intermetallic In2Bi (P63/mmc, hexagonal)
functional: LDA
crystal density: 9.02 g/cm^3
signed distance to the hull of all other phases (positive above): 16 meV atom⁻¹
electronic DOS g(EF): 0.45 per eV per atom

bismuth scandium oxide BiScO4 (I41md, tetragonal)
functional: the study of doping limits (r2SCAN+rVV10, against HSE06's band edges)
p-type Fermi level limit above Ev: 1.28 eV
n-type doping limit below the conduction band minimum: -0.66 eV

GeO (germanium(II) oxide) (P212121, orthorhombic)
functional: r2SCAN+rVV10
shear modulus G: 22 GPa
modulus of elasticity: 55 GPa

intermetallic FePd6In (P4/mmm, tetragonal), neutral Fe vacancy defect (VFe), Fe-rich
functional: r2SCAN
ΔEf: 2.02 eV